Simulation summary

* HfZrO4 [Pc], Ge on Hf's site, polar orthorhombic phase, Hf and Zr in alternate (001) planes, charge -1, spin 1/2, about C1 symmetry, nucleus: Hf with 7 O at 2.07 to 2.26 Å, 3.49 Å from the atom with the most spin: DD-PBE0 on HSE06 geometries (remark: this charge is never the stable one; the isotropic part lacks core polarization) ¹⁷⁷Hf Fermi contact hyperfine interaction 7.64 MHz, ¹⁷⁷Hf dipolar HFC A_dip (A∥ = A_iso + 2A_dip) 0.96 MHz
* HfSiO4 [I41/amd], vacancy of O next to a vacancy of O, charge +1, spin 1/2, about C2v symmetry, nucleus: Hf with 6 O at 2.09 to 2.21 Å, 2.93 Å from the atom with the most spin: PBEsol on HSE06 geometries (remark: hardly checked against measurements for such a metal; the orbital term is left out, and may be large; the isotropic part lacks core polarization) ¹⁷⁷Hf Fermi contact hyperfine interaction -19.3 MHz, ¹⁷⁷Hf dipolar HFC A_dip (A∥ = A_iso + 2A_dip) 3.05 MHz
* monoclinic hafnium(IV) oxide, Y(Hf)–V(O) pair, charge 0, spin 1/2, on the O site with 3 Hf at a mean 2.08 Å, about C1 symmetry, nucleus: Hf with 6 O at 2.04 to 2.23 Å, 3.45 Å from the atom with the most spin: HSE06 hybrid DFT (remark: hardly checked against measurements for such a metal; the orbital term is left out, and may be large; the isotropic part lacks core polarization) ¹⁷⁷Hf Fermi contact hyperfine interaction 80.9 MHz, ¹⁷⁷Hf dipolar HFC A_dip (A∥ = A_iso + 2A_dip) 10.2 MHz